Calculated properties

neutral As atom interacting with a second neutral As atom in vacuum, pair energy minus the sum of the isolated-atom energies, lowest state found; scalar-relativistic LDA (remark: not checked against measurements); interaction energy (1.2 Å apart) 43.79 eV; interaction energy (1.3 Å apart) 26.24 eV; interaction energy (1.4 Å apart) 14.54 eV; interaction energy (1.5 Å apart) 6.748 eV; interaction energy (1.6 Å apart) 1.644 eV; interaction energy (1.8 Å apart) -3.583 eV